When TaMoS₃Te [P2/m] is calculated with r²SCAN+D3(BJ), the unit-cell parameter a is 5.794 angstrom, the b is 3.217 angstrom and the c is 13.07 angstrom.

We ran r²SCAN on wurtzite InAs [P6₃mc] and found that its unit-cell parameter a is 4.309 angstrom and its c is 7.084 angstrom. As measured, it has a = 4.274 Å (wurtzite).

We ran r²SCAN on Nb₄MoSi₃ [C2/c] and found that its unit-cell parameter a is 11.16 angstrom, its b is 9.968 angstrom and its c is 5.025 angstrom.

We ran r²SCAN on a Re-for-Sn substitution in kesterite SnZnCu2Se4 [I-4, no. 82] (1-in-5 replacement) and found that its unit-cell parameter a is 5.672 angstrom, its c is 11.34 angstrom, its mean dopant–neighbour distance over the 4 closest atoms is 2.394 angstrom and its per-atom volume change ΔV/V0 is -1.284 %.

When InGaPSb [P3m1] is calculated with r²SCAN, the unit-cell parameter a is 4.225 angstrom, the c is 7.091 angstrom, the ρ_calc is 5.110 g cm⁻³, the mean distance to the closest neighbouring atom is 2.565 angstrom and the shortest interatomic distance is 2.526 angstrom.

When the Au_Fe defect (site 2 of 2) in MnFe₆Ga [P6̄m2] (site fraction 1/18) is calculated with GGA-PBEsol (remark: doubtful), the unit-cell parameter a is 5.057 angstrom, the c is 4.067 angstrom, the mean dopant–neighbour distance over the 12 closest atoms is 2.581 angstrom and the per-atom volume change ΔV/V0 is 4.497 %.

When the F_O defect (site 5 of 12) in RbHSeO₄ [P1] (8.33% F doping) is calculated with HSE, the unit-cell parameter a is 4.676 angstrom, the c is 10.96 angstrom and the per-atom volume change ΔV/V0 is 3.046 %.

We ran GGA-PBEsol on the Bi_Sb defect in alpha-MgAgSb (site fraction 1/8) and found that its unit-cell parameter a is 9.171 angstrom, its c is 12.59 angstrom, its mean dopant–neighbour distance over the 9 closest atoms is 3.057 angstrom and its per-atom volume change ΔV/V0 is 0.791 %.